When Zr2NbB4 (space group Immm) is calculated with DFT (PBEsol), the 589 nm reflectivity is 52.88 %, the refractive index at a wavelength of 589 nm is 3.393, the 589 nm extinction coefficient is 3.083, the refractive index at a wavelength of 193 nm is 2.149 and the 193 nm extinction coefficient is 2.210.

We ran DFT (PBEsol) on tetragonal Nb2VW3 (space group P4/mmm) and found that its electronic DOS in a window of about ±0.2 eV centered on the Fermi energy is 0.690 states/eV per atom, its Voigt–Reuss–Hill shear modulus is 76.62 GPa, its Young's modulus (Voigt–Reuss–Hill average) is 208.8 GPa, its second-order elastic constant C11 is 397.1 GPa, its second-order elastic constant C12 is 180.4 GPa and its second-order elastic constant C13 is 179.5 GPa.

We ran revM11 on monoclinic Ba3SrPd4Te4 (space group C2) (+1.5% equibiaxial strain in (010), other strain components zero) and found that its calculated minimum direct band gap is 4.907 eV.

We ran r²SCAN+rVV10 on tetragonal CsIF (space group I4/mmm) and found that its cell volume per atom is 33.2 Å³ per atom.